Simulation summary

According to PBEsol, NbBPb2 (space group R3m, No. 160) has a volume of 20.7 A^3/atom. According to LDA, V3TaN4 (space group R-3m, No. 166) has a DOS within ~0.2 eV of EF of 0.701 states/eV per atom. According to PBEsol, a 2D sheet of Sb6SSe4Te4 (remark: doubtful) has a hole effective mass (harmonic mean over directions) of 0.232 m0. According to r2SCAN, SnHfSrBaO6 (space group Pmmm, No. 47) has a length of lattice vector a of 4.134 Å, a b of 5.811 Å, a lattice constant c of 5.825 Å, a theoretical density of 7.335 g/cm^3, an average nearest-neighbor distance ⟨dNN⟩ of 2.224 Å and a shortest O–neighbor distance in the first coordination shell of 2.049 Å.